Relaxed structures from a DFT study of O on C's site at the C core of the Frank partial of vacancy type in SiC (P63mc)

They can include metastable forms and reference structures, such as a clean host or a free molecule. Learned potentials proposed many of the starting structures, and made any amorphous part.

The defect in the dipole's cell (C359OSi360, charge -2), relaxed in r2SCAN:
720
Lattice="15.9459 -19.0004 0.0069 16.0182 19.0004 0.1043 0 0 12.3107" pbc="T T T"
C 14.202 -6.491 0.04
C 10.75 -3.749 0.031
C 21.255 -8.992 0.05
Si 24.801 -8.033 0.067
C 19.484 -6.544 0.059
Si 15.99 -5.93 0.054
Si 21.241 -5.858 0.064
C 16.037 -4.06 0.08
C 21.255 -3.998 0.076
Si 12.589 -3.357 0.068
Si 17.804 -3.434 0.082
C 17.874 -1.565 0.104
C 12.751 -1.531 0.125
Si 16.141 -0.934 0.117
Si 21.353 -0.897 0.095
C 16.108 0.929 0.138
C 21.236 0.92 0.126
Si 19.524 1.544 0.121
C 8.983 2.837 0.133
C 14.285 3.407 0.139
C 19.485 3.42 0.108
Si 21.255 3.968 0.1
Si 16.028 4.054 0.121
C 10.684 5.601 0.112
Si 7.115 5.753 0.069
C 21.276 5.842 0.09
C 16.006 5.929 0.104
Si 12.453 6.373 0.108
Si 17.772 6.567 0.096
C 7.128 7.66 0.065
C 12.467 8.252 0.092
C 17.768 8.462 0.084
Si 10.66 8.686 0.085
Si 15.992 9.077 0.085
C 10.665 10.566 0.07
Si 11.075 -0.896 0.151
Si 14.38 1.548 0.169
Si 10.709 3.738 0.15
C 11.001 0.861 0.312
Si 9.145 0.962 0.449
Si 6.411 0.328 1.271
C 8.087 -3.239 1.425
Si 4.468 -2.277 1.432
C 4.486 -0.335 1.354
C 16.781 -16.751 1.491
C 18.617 -14.194 1.529
C 13.238 -14.035 1.52
Si 15.032 -13.489 1.526
C 15.047 -11.568 1.548
C 9.733 -11.099 1.528
Si 13.29 -10.826 1.543
C 7.95 -8.388 1.508
Si 11.52 -8.159 1.542
C 6.191 -5.647 1.484
Si 7.998 -5.206 1.474
C 2.637 -2.896 1.462
Si 0.784 0.324 1.452
C 6.298 2.355 1.496
Si 2.659 2.881 1.484
Si 20.404 -13.507 1.554
C 20.402 -11.579 1.576
Si 18.609 -10.992 1.564
C 18.601 -9.092 1.578
C 13.272 -8.932 1.555
C 23.927 -8.742 1.604
Si 16.834 -8.456 1.573
Si 22.121 -8.298 1.594
C 16.848 -6.567 1.592
C 22.12 -6.434 1.602
C 11.53 -6.275 1.556
Si 18.616 -5.933 1.6
Si 13.35 -5.841 1.583
Si 23.869 -5.7 1.605
C 18.649 -4.063 1.618
C 13.41 -3.988 1.62
C 23.845 -3.886 1.608
Si 15.197 -3.42 1.625
Si 20.403 -3.397 1.618
Si 9.924 -3.136 1.577
Si 25.49 -2.951 1.607
C 29.113 -2.933 1.599
C 20.488 -1.543 1.634
Si 24.22 -1.066 1.603
Si 18.735 -0.931 1.644
C 30.898 -0.305 1.582
C 25.29 0.468 1.576
Si 27.186 0.526 1.591
C 27.374 2.524 1.607
Si 29.185 3.024 1.607
Si 8.028 3.311 1.645
C 22.095 3.351 1.638
Si 23.882 3.783 1.614
Si 18.642 4.05 1.648
C 8.026 5.229 1.619
C 23.935 5.643 1.617
C 13.368 5.84 1.649
C 18.638 5.93 1.635
Si 25.755 5.995 1.623
Si 9.772 6.104 1.641
Si 15.124 6.535 1.641
Si 20.42 6.497 1.628
C 9.798 7.987 1.626
Si 7.982 8.382 1.607
C 15.122 8.422 1.627
C 20.418 8.388 1.619
Si 23.995 8.715 1.619
Si 13.33 8.945 1.627
Si 18.658 9.074 1.62
C 13.32 10.844 1.612
C 18.645 10.976 1.608
Si 11.511 11.308 1.608
Si 22.214 11.423 1.607
Si 16.861 11.635 1.608
C 11.497 13.221 1.601
C 16.847 13.557 1.596
Si 13.218 14.095 1.599
Si 18.644 14.181 1.588
Si 14.972 16.758 1.583
C 15.285 -1.557 1.661
O 10.45 -1.505 1.682
Si 13.568 -0.917 1.688
C 13.553 0.922 1.719
C 18.669 0.929 1.661
Si 22.191 1.482 1.672
Si 16.947 1.561 1.673
C 11.669 3.317 1.693
C 16.887 3.439 1.66
Si 13.402 3.989 1.674
Si 11.815 1.506 1.777
C 8.376 0.306 2.027
C 7.182 -0.533 2.684
Si 7.195 -2.474 2.923
Si 3.558 0.309 2.926
C 14.044 -16.691 3.038
Si 15.87 -16.099 3.036
Si 8.85 -7.857 3.047
C 8.842 -5.952 3.029
Si 5.319 -4.934 3.017
C 5.359 -2.997 2.978
C 1.713 -0.322 2.979
C 3.575 2.244 3.018
Si 5.382 2.933 3.036
C 15.916 -14.17 3.061
Si 17.713 -13.554 3.072
Si 12.383 -13.3 3.062
C 17.72 -11.633 3.097
C 12.389 -11.382 3.078
Si 15.946 -10.97 3.091
Si 21.265 -10.877 3.124
Si 10.638 -10.577 3.07
C 15.94 -9.073 3.107
C 21.254 -8.991 3.128
C 10.605 -8.68 3.076
Si 14.183 -8.37 3.1
Si 19.477 -8.429 3.122
Si 24.8 -8.032 3.145
C 14.202 -6.491 3.12
C 19.484 -6.544 3.137
C 24.803 -6.165 3.144
Si 15.99 -5.93 3.134
Si 21.241 -5.858 3.142
Si 10.673 -5.601 3.103
Si 26.521 -5.25 3.146
Si 22.995 -3.303 3.147
C 26.492 -3.327 3.145
Si 28.16 -2.322 3.138
C 23.152 -1.418 3.148
C 28.079 -0.271 3.13
Si 29.959 0.353 3.126
Si 24.451 1.262 3.107
C 24.709 3.101 3.147
Si 26.541 3.317 3.149
C 5.375 4.893 3.091
Si 7.113 5.757 3.146
C 7.128 7.664 3.144
C 10.665 10.567 3.148
C 21.309 10.85 3.143
C 15.976 10.981 3.15
Si 14.176 11.556 3.149
Si 19.542 11.588 3.144
C 14.15 13.495 3.139
C 19.536 13.509 3.127
Si 15.93 14.19 3.133
C 15.906 16.117 3.121
Si 17.728 16.754 3.102
C 16.037 -4.061 3.16
C 21.255 -3.998 3.154
C 10.728 -3.733 3.15
Si 17.803 -3.434 3.161
Si 12.57 -3.347 3.168
C 17.872 -1.564 3.182
C 12.691 -1.515 3.234
Si 16.139 -0.933 3.2
Si 21.353 -0.897 3.173
C 16.106 0.929 3.217
C 21.236 0.921 3.204
Si 14.378 1.548 3.245
Si 19.524 1.545 3.199
C 9.01 2.944 3.225
C 14.285 3.407 3.214
C 19.485 3.42 3.187
Si 10.727 3.773 3.223
Si 21.255 3.968 3.177
Si 16.028 4.055 3.198
C 26.607 5.251 3.161
C 10.694 5.623 3.187
C 21.276 5.842 3.167
C 16.006 5.929 3.181
Si 23.077 6.317 3.158
Si 12.458 6.382 3.185
Si 17.772 6.567 3.173
C 23.078 8.201 3.157
C 12.47 8.258 3.169
C 17.768 8.463 3.161
Si 10.661 8.688 3.163
Si 21.324 8.952 3.154
Si 15.992 9.077 3.162
Si 10.99 -0.884 3.289
C 10.978 0.884 3.293
Si 9.143 1.092 3.423
Si 6.296 0.229 4.302
C 7.998 -3.331 4.497
C 2.628 -2.904 4.538
Si 4.453 -2.303 4.508
C 4.459 -0.359 4.45
Si 0.783 0.323 4.531
C 16.78 -16.751 4.57
C 18.617 -14.195 4.609
C 13.238 -14.035 4.598
Si 15.032 -13.489 4.604
Si 20.403 -13.506 4.634
C 15.046 -11.568 4.625
C 9.733 -11.1 4.606
Si 18.609 -10.992 4.643
Si 13.289 -10.826 4.62
C 13.271 -8.932 4.633
C 7.947 -8.389 4.586
Si 11.519 -8.158 4.622
C 11.529 -6.274 4.638
C 6.166 -5.677 4.561
Si 7.969 -5.232 4.551
C 6.341 2.301 4.558
Si 2.657 2.879 4.562
C 20.402 -11.578 4.657
C 18.601 -9.093 4.656
C 23.927 -8.742 4.683
Si 16.834 -8.456 4.651
Si 22.121 -8.298 4.672
C 16.849 -6.567 4.67
C 22.121 -6.434 4.68
Si 18.616 -5.933 4.678
Si 13.349 -5.839 4.662
Si 23.869 -5.7 4.683
C 18.65 -4.063 4.696
C 13.407 -3.989 4.7
C 23.845 -3.886 4.686
Si 15.193 -3.42 4.704
Si 20.403 -3.397 4.696
Si 9.808 -3.032 4.681
Si 25.49 -2.951 4.685
C 29.113 -2.933 4.677
C 15.275 -1.556 4.737
C 20.487 -1.543 4.711
Si 24.22 -1.066 4.681
Si 18.734 -0.931 4.721
C 30.898 -0.306 4.661
C 25.29 0.468 4.654
Si 27.186 0.526 4.669
C 18.668 0.929 4.738
C 27.374 2.524 4.685
Si 29.185 3.023 4.685
Si 8.032 3.334 4.719
C 16.886 3.439 4.738
C 22.094 3.351 4.716
Si 23.882 3.782 4.691
Si 18.642 4.05 4.726
C 8.019 5.241 4.705
C 23.934 5.643 4.695
C 13.366 5.836 4.726
C 18.638 5.93 4.713
Si 25.754 5.995 4.701
Si 9.773 6.105 4.72
Si 15.123 6.533 4.719
Si 20.42 6.497 4.705
C 9.798 7.987 4.706
Si 7.982 8.381 4.686
C 15.122 8.421 4.705
C 20.419 8.388 4.695
Si 23.994 8.714 4.697
Si 13.33 8.945 4.705
Si 18.658 9.073 4.697
C 13.32 10.844 4.691
C 18.645 10.975 4.685
Si 11.511 11.307 4.686
Si 22.203 11.412 4.684
Si 16.86 11.633 4.686
C 11.497 13.22 4.679
C 16.844 13.554 4.673
Si 13.218 14.095 4.677
Si 18.64 14.174 4.663
Si 14.972 16.757 4.661
C 9.922 -1.188 4.806
Si 13.553 -0.918 4.771
C 13.538 0.921 4.787
Si 11.791 1.485 4.831
Si 22.191 1.482 4.75
Si 16.945 1.561 4.751
C 11.667 3.304 4.759
Si 13.401 3.982 4.75
C 8.747 -0.068 5.084
C 7.265 -0.556 5.676
Si 7.174 -2.508 5.983
Si 3.549 0.304 6.015
C 14.044 -16.691 6.116
Si 15.869 -16.099 6.114
C 15.915 -14.171 6.139
Si 17.712 -13.554 6.149
Si 12.382 -13.3 6.14
Si 10.638 -10.577 6.147
Si 8.849 -7.858 6.125
C 8.836 -5.957 6.104
Si 5.313 -4.949 6.094
C 5.344 -3.005 6.057
C 1.711 -0.324 6.06
C 3.582 2.239 6.092
Si 5.4 2.914 6.109
C 17.719 -11.634 6.175
C 12.388 -11.382 6.155
Si 15.945 -10.97 6.169
Si 21.265 -10.877 6.203
C 15.94 -9.073 6.184
C 21.255 -8.991 6.206
C 10.603 -8.682 6.153
Si 14.183 -8.37 6.178
Si 19.477 -8.43 6.2
Si 24.801 -8.033 6.223
C 14.203 -6.491 6.197
C 19.485 -6.544 6.214
C 24.803 -6.165 6.222
Si 15.99 -5.93 6.211
Si 21.242 -5.858 6.22
Si 10.663 -5.581 6.172
Si 26.522 -5.251 6.224
C 16.036 -4.061 6.237
C 21.256 -3.998 6.231
C 10.711 -3.713 6.211
Si 17.802 -3.434 6.238
Si 12.553 -3.342 6.239
Si 22.995 -3.303 6.225
C 26.493 -3.327 6.223
Si 28.16 -2.322 6.216
C 23.152 -1.418 6.225
C 28.079 -0.271 6.208
Si 29.958 0.352 6.204
Si 24.451 1.262 6.184
C 24.709 3.101 6.225
Si 26.541 3.317 6.227
C 5.379 4.879 6.165
C 26.607 5.25 6.238
Si 7.111 5.757 6.229
C 21.276 5.842 6.245
Si 23.077 6.316 6.236
C 7.126 7.663 6.226
C 23.077 8.199 6.235
C 12.468 8.252 6.247
C 17.768 8.462 6.238
Si 10.661 8.686 6.242
Si 21.323 8.948 6.234
Si 15.992 9.076 6.24
C 10.665 10.566 6.226
C 21.305 10.843 6.224
C 15.976 10.98 6.228
Si 14.176 11.555 6.227
Si 19.54 11.584 6.222
C 14.15 13.495 6.217
C 19.53 13.505 6.207
Si 15.93 14.189 6.211
C 15.906 16.116 6.199
Si 17.726 16.751 6.182
C 17.869 -1.564 6.258
C 12.681 -1.516 6.305
Si 10.968 -0.878 6.347
Si 16.133 -0.933 6.274
Si 21.354 -0.897 6.25
C 16.099 0.93 6.291
C 21.235 0.921 6.281
Si 14.367 1.547 6.319
Si 19.523 1.545 6.276
C 8.979 2.862 6.278
C 14.281 3.406 6.292
C 19.484 3.421 6.264
Si 10.723 3.736 6.295
Si 21.254 3.968 6.255
Si 16.026 4.054 6.276
C 10.687 5.598 6.263
C 16.006 5.929 6.259
Si 12.455 6.373 6.262
Si 17.771 6.567 6.251
C 11.025 0.907 6.41
Si 9.203 1.014 6.525
Si 6.345 0.232 7.38
C 4.486 -0.356 7.516
C 16.782 -16.752 7.646
C 6.166 -5.677 7.639
Si 7.97 -5.23 7.623
C 7.998 -3.323 7.567
C 2.629 -2.902 7.617
Si 4.455 -2.304 7.587
Si 0.783 0.323 7.61
C 6.342 2.288 7.642
Si 2.661 2.879 7.639
C 18.617 -14.197 7.685
C 13.237 -14.035 7.675
Si 15.031 -13.489 7.682
Si 20.404 -13.514 7.71
C 15.045 -11.568 7.703
C 20.402 -11.584 7.733
C 9.732 -11.101 7.683
Si 18.61 -10.993 7.719
Si 13.288 -10.826 7.697
C 18.602 -9.094 7.733
C 13.27 -8.931 7.71
Si 16.835 -8.457 7.728
C 7.946 -8.391 7.664
Si 22.123 -8.299 7.749
Si 11.517 -8.155 7.696
C 16.851 -6.568 7.746
C 11.525 -6.27 7.708
Si 13.346 -5.838 7.736
C 30.898 -0.306 7.739
C 25.289 0.468 7.732
Si 27.185 0.526 7.747
Si 18.64 14.174 7.743
Si 14.972 16.757 7.739
C 23.928 -8.745 7.761
C 22.122 -6.435 7.758
Si 18.617 -5.933 7.754
Si 23.87 -5.7 7.761
C 18.651 -4.064 7.772
C 13.403 -3.988 7.77
C 23.845 -3.886 7.763
Si 15.19 -3.419 7.778
Si 20.404 -3.397 7.772
Si 9.815 -3.021 7.754
Si 25.49 -2.951 7.762
C 29.113 -2.933 7.755
C 15.273 -1.556 7.812
C 20.488 -1.543 7.787
Si 24.22 -1.066 7.758
Si 13.547 -0.919 7.841
Si 18.736 -0.931 7.796
C 18.665 0.929 7.814
Si 22.19 1.482 7.827
Si 16.941 1.561 7.826
C 27.373 2.523 7.762
Si 29.184 3.024 7.763
Si 8.03 3.303 7.793
C 11.666 3.309 7.848
C 16.884 3.439 7.815
C 22.094 3.351 7.794
Si 23.882 3.782 7.769
Si 13.399 3.984 7.83
Si 18.64 4.049 7.803
C 8.027 5.217 7.777
C 23.934 5.642 7.773
C 13.366 5.836 7.804
C 18.637 5.93 7.791
Si 25.754 5.994 7.778
Si 9.775 6.092 7.798
Si 15.123 6.533 7.797
Si 20.419 6.496 7.784
C 9.799 7.978 7.782
Si 7.984 8.378 7.765
C 15.122 8.421 7.782
C 20.418 8.386 7.775
Si 23.994 8.713 7.775
Si 13.329 8.942 7.783
Si 18.657 9.072 7.775
C 13.32 10.842 7.768
C 18.644 10.974 7.764
Si 11.511 11.306 7.764
Si 22.203 11.41 7.762
Si 16.86 11.632 7.764
C 11.497 13.22 7.757
C 16.844 13.554 7.752
Si 13.218 14.095 7.755
C 9.944 -1.187 7.932
C 13.548 0.92 7.873
Si 11.81 1.494 7.933
C 8.759 -0.076 8.184
C 7.28 -0.563 8.757
C 5.348 -3.003 9.136
Si 7.18 -2.509 9.06
C 1.719 -0.323 9.135
Si 3.561 0.308 9.091
C 14.044 -16.691 9.192
Si 15.869 -16.099 9.191
C 15.915 -14.17 9.216
Si 17.711 -13.554 9.226
Si 12.382 -13.3 9.217
C 12.388 -11.382 9.233
Si 15.945 -10.97 9.246
Si 10.637 -10.578 9.224
C 10.603 -8.682 9.228
Si 8.849 -7.857 9.201
C 8.837 -5.954 9.179
Si 10.666 -5.583 9.244
Si 5.315 -4.947 9.171
C 3.583 2.24 9.169
Si 5.399 2.911 9.193
C 5.381 4.876 9.24
C 17.719 -11.634 9.251
Si 21.266 -10.88 9.278
C 15.941 -9.074 9.261
C 21.256 -8.993 9.283
Si 14.184 -8.371 9.253
Si 19.478 -8.431 9.277
Si 24.801 -8.033 9.301
C 14.205 -6.493 9.27
C 19.485 -6.545 9.292
C 24.804 -6.166 9.3
Si 15.991 -5.931 9.285
Si 21.242 -5.858 9.297
Si 26.522 -5.251 9.302
C 16.039 -4.062 9.309
C 21.255 -3.998 9.309
C 10.717 -3.717 9.286
Si 17.805 -3.434 9.312
Si 12.559 -3.345 9.312
Si 22.995 -3.303 9.303
C 26.493 -3.327 9.3
Si 28.16 -2.322 9.294
C 17.875 -1.564 9.332
C 23.151 -1.418 9.303
Si 16.142 -0.933 9.345
Si 21.353 -0.897 9.327
C 28.078 -0.271 9.286
Si 29.957 0.353 9.282
Si 24.45 1.262 9.263
C 24.709 3.101 9.303
Si 26.54 3.317 9.305
C 19.484 3.42 9.341
Si 21.254 3.968 9.333
C 26.607 5.251 9.316
C 10.686 5.595 9.345
Si 7.116 5.745 9.305
C 21.276 5.842 9.323
C 16.005 5.928 9.337
Si 23.077 6.317 9.314
Si 12.454 6.371 9.341
Si 17.771 6.567 9.329
C 7.128 7.655 9.301
C 23.077 8.2 9.314
C 12.468 8.25 9.325
C 17.768 8.462 9.317
Si 10.66 8.683 9.319
Si 21.323 8.948 9.312
Si 15.992 9.076 9.319
C 10.665 10.564 9.303
C 21.306 10.844 9.303
C 15.976 10.98 9.306
Si 14.176 11.555 9.305
Si 19.541 11.585 9.301
C 14.15 13.495 9.295
C 19.532 13.506 9.285
Si 15.931 14.19 9.29
C 15.908 16.117 9.278
Si 17.729 16.753 9.262
C 12.694 -1.52 9.385
Si 10.982 -0.884 9.444
C 16.103 0.93 9.371
C 21.234 0.921 9.358
Si 14.372 1.548 9.401
Si 19.522 1.545 9.353
C 8.978 2.853 9.359
C 14.281 3.407 9.372
Si 10.721 3.733 9.381
Si 16.025 4.054 9.354
C 11.029 0.9 9.509
Si 9.209 1.009 9.626
Si 6.339 0.236 10.471
C 8.006 -3.322 10.646
C 4.488 -0.353 10.594
C 16.781 -16.75 10.722
C 7.948 -8.388 10.742
C 6.17 -5.673 10.717
Si 7.973 -5.227 10.699
C 2.635 -2.899 10.697
Si 4.464 -2.299 10.669
Si 0.784 0.324 10.687
C 6.338 2.293 10.728
Si 2.657 2.881 10.716
C 18.617 -14.195 10.76
C 13.238 -14.035 10.753
Si 15.032 -13.489 10.759
Si 20.403 -13.508 10.784
C 15.046 -11.569 10.78
C 20.401 -11.58 10.807
C 9.733 -11.099 10.761
Si 18.609 -10.992 10.796
Si 13.29 -10.827 10.775
C 18.601 -9.093 10.81
C 13.272 -8.933 10.787
C 23.928 -8.745 10.837
Si 16.834 -8.456 10.806
Si 22.122 -8.3 10.827
Si 11.52 -8.161 10.77
C 16.849 -6.567 10.824
C 22.121 -6.435 10.835
C 11.533 -6.28 10.777
Si 18.616 -5.933 10.832
Si 13.352 -5.844 10.809
Si 23.869 -5.7 10.838
C 18.65 -4.063 10.85
C 13.417 -3.996 10.839
C 23.845 -3.886 10.841
Si 9.823 -3.037 10.826
Si 25.49 -2.951 10.84
C 29.114 -2.933 10.832
Si 24.219 -1.066 10.836
C 30.898 -0.305 10.815
C 25.289 0.468 10.81
Si 27.186 0.526 10.824
C 27.374 2.524 10.84
Si 29.185 3.024 10.84
Si 23.882 3.782 10.847
Si 7.983 8.378 10.84
C 13.32 10.842 10.846
C 18.645 10.976 10.843
Si 11.511 11.307 10.841
Si 22.204 11.414 10.84
Si 16.861 11.634 10.842
C 11.497 13.22 10.834
C 16.847 13.556 10.83
Si 13.218 14.095 10.833
Si 18.644 14.177 10.822
Si 14.972 16.758 10.817
Si 15.2 -3.421 10.85
Si 20.403 -3.397 10.85
C 15.297 -1.558 10.882
C 20.487 -1.543 10.866
Si 13.583 -0.919 10.902
Si 18.735 -0.931 10.874
C 18.668 0.929 10.893
Si 22.19 1.481 10.904
Si 16.945 1.561 10.904
Si 8.034 3.297 10.883
C 11.662 3.3 10.938
C 16.886 3.438 10.893
C 22.094 3.351 10.871
Si 13.397 3.981 10.911
Si 18.641 4.05 10.881
C 8.027 5.214 10.856
C 23.935 5.643 10.851
C 13.364 5.834 10.883
C 18.638 5.93 10.869
Si 25.755 5.995 10.856
Si 9.773 6.094 10.876
Si 15.122 6.532 10.875
Si 20.42 6.497 10.862
C 9.798 7.98 10.859
C 15.121 8.42 10.86
C 20.419 8.388 10.854
Si 23.995 8.715 10.853
Si 13.328 8.942 10.861
Si 18.658 9.074 10.854
C 13.549 0.92 10.956
Si 11.801 1.483 11.032
C 9.951 -1.206 11.051
C 8.76 -0.091 11.275
C 7.286 -0.568 11.825
Si 7.197 -2.48 12.137
Si 5.322 -4.934 12.249
C 5.366 -2.993 12.218
C 1.715 -0.321 12.209
Si 3.562 0.312 12.174
C 3.575 2.247 12.243
C 14.044 -16.691 12.27
Si 15.87 -16.099 12.269
C 15.916 -14.17 12.294
Si 17.713 -13.554 12.304
Si 12.383 -13.3 12.295
C 17.72 -11.633 12.329
C 12.389 -11.382 12.311
Si 15.946 -10.97 12.324
Si 10.638 -10.576 12.302
C 15.94 -9.073 12.339
C 10.606 -8.679 12.307
Si 14.184 -8.37 12.332
Si 8.85 -7.855 12.28
C 8.845 -5.947 12.258
Si 10.681 -5.608 12.312
Si 24.451 1.262 12.34
Si 5.381 2.934 12.274
C 5.376 4.893 12.313
Si 17.731 16.757 12.339
Si 21.265 -10.879 12.355
Si 19.477 -8.43 12.355
C 24.803 -6.165 12.377
Si 26.521 -5.251 12.379
Si 22.995 -3.303 12.38
C 26.492 -3.327 12.378
Si 28.16 -2.322 12.371
C 23.151 -1.418 12.38
C 28.079 -0.271 12.363
Si 29.959 0.353 12.359
C 24.709 3.101 12.38
Si 26.541 3.317 12.382
C 26.607 5.251 12.394
Si 23.077 6.317 12.391
C 23.078 8.201 12.391
Si 21.324 8.952 12.391
C 21.31 10.851 12.383
C 15.976 10.981 12.383
Si 14.176 11.556 12.382
Si 19.543 11.589 12.379
C 14.151 13.495 12.372
C 19.539 13.511 12.364
Si 15.931 14.191 12.367
C 15.908 16.118 12.355
